Compound  Symmetry  System  Method  Result
Pd<sub>5</sub>Sn  C2/m  (010)-plane biaxial strain: +1.5%  DFT-r2SCAN  density of states within about 0.2 eV of the Fermi level 0.638 states/eV per atom; energy relative to the unstrained cell 3.260 meV/atom; mean in-plane stress, positive in tension 1.989 GPa
La<sub>4</sub>Au<sub>3</sub>Zn  P4/mmm  at 8 gigapascals  DFT-PBEsol  density of states within about 0.2 eV of the Fermi level 0.849 states/eV per atom
ScRuNiGa  F-43m  -  DFT-PBEsol  density of states within about 0.2 eV of the Fermi level 0.271 states/eV per atom; mean Fermi velocity 3.823 10⁵ m/s; shear modulus (Hill average) 73.22 GPa; Young's modulus (Hill average) 192.1 GPa; elastic constant C11 249.0 GPa; elastic constant C12 130.2 GPa
Ti<sub>2</sub>MoAu  Fm-3m  -  DFT-r2SCAN  density of states within about 0.2 eV of the Fermi level 0.924 states/eV per atom; mean Fermi velocity 3.152 10⁵ m/s
TiWCu  P4/nmm  +3.6% biaxial strain in the (110) plane, other dimensions held  DFT-r2SCAN  density of states within about 0.2 eV of the Fermi level 0.526 states/eV per atom; Drude plasma energy (mean over directions) 4.033 eV; resistivity times mean free path, ρλ (mean over directions) 13.24 10⁻¹⁶ Ω m²; energy relative to the unstrained cell 47.16 meV/atom; mean in-plane stress, positive in tension 13.09 GPa
1T-TiTe2  P-3m1  +4.5% shear strain between [1-100] and [11-20]  rVV10  density of states within about 0.2 eV of the Fermi level 0.520 states/eV per atom; mean Fermi velocity 3.716 10⁵ m/s; energy relative to the unstrained cell 4.656 meV/atom; shear stress 1.246 GPa
ordered NiAl<sub>0.5</sub>Ga<sub>0.5</sub>  P4/mmm  with the lattice vectors of Pd<sub>2</sub>AlGa  LDA (VWN)  density of states within about 0.2 eV of the Fermi level 0.513 states/eV per atom; mean Fermi velocity 6.066 10⁵ m/s; largest spin moment on one atom 0.000 μB
AuNi3  Pm-3m  on the lattice of AuCu3  DFT-r2SCAN  density of states within about 0.2 eV of the Fermi level 1.464 states/eV per atom; mean Fermi velocity 2.161 10⁵ m/s; spin polarisation near the Fermi level -77.89 %; largest spin moment on one atom 0.754 μB